Simulation summary

Within WC, Ba2O6SbZn (space group No. 225) is found to have a computed band-gap energy of 0.00 eV.
Mo2Ti3Zn (space group No. 65) was studied in SG4, where its computed band-gap energy equals 0.00 eV.
Within HSE06 hybrid DFT, Li2Se3Sn (space group No. 44) is found to have a computed band-gap energy of 1.92 eV.
Within HSE12, CaF4Sn (space group No. 123) is found to have a computed band-gap energy of 4.88 eV.
InO2SY (space group No. 99) was studied in DFT-LDA, where its computed band-gap energy equals 2.05 eV.
Within r2SCAN meta-GGA, Bi3Br2ISr6 (space group No. 12) is found to have a computed band-gap energy of 1.14 eV.
C2SiTi (space group No. 115) (under 10 GPa) was studied in r2SCAN meta-GGA, where its computed band-gap energy equals 0.80 eV.
Within r2SCAN meta-GGA, GeNiSiZr (space group No. 31) is found to have a computed band-gap energy of 0.00 eV.